Rb$_2$Cu$_2$HfS$_4$ (space group C222), +3% [001] uniaxial strain, lateral dimensions fixed; PET-MAD-S 1.6 (machine-learned potential); strain-induced change in total energy 4.913 meV atom⁻¹; uniaxial stress σ (positive in tension) 2.100 GPa
BeZn$_4$SeTe$_4$ (space group Imm2), +1% biaxial strain parallel to (100); DFT (r2SCAN); wavenumber of the lowest-lying optical phonon at the Brillouin zone centre (negative if imaginary) 46.14 cm⁻¹; direction-averaged optical dielectric constant 7.406; static refractive index n(0) averaged over directions 2.721